Task: estimate the r²SCAN result for Si replacing Al (Si(Al)) (next to 6 Al, 3 Hf and 3 Ti) in HfTi₄Al₂C₃ (hafnium titanium aluminum carbide) (R3m, rhombohedral) (sublattice concentration 1/8).
Answer: density of states within about 0.4 eV of the Fermi level 0.308 states/eV per atom

Task: estimate the MACE-MPA-0 (machine-learned potential) result for neutral Mg on the Cd site (Mg(Cd)) in MgCdTe₂ (magnesium cadmium telluride) (C2/m, monoclinic) (48-atom supercell, elemental reference states).
Answer: formation energy -1.02 eV

Q: What does r2SCAN+D3(BJ) give for a sheet of LuOBr (R-3m) (1 layer)?
A: The electron affinity is 3.19 eV.

Task: estimate the HSE06 result for P replacing Si (P(Si)) (site 4 of 5) in C₇Mo₂Si₅ (R3m, rhombohedral) (20% P substitution).
Answer: density of states within about 0.4 eV of the Fermi level 0.225 states/eV per atom